Simulation summary

Task: estimate the DFT-HSE06 result for the (110) surface of Mg2Sc3Ni2 [Cmmm] (7.2 Å film).
Answer: computed electronic band gap 0.00 eV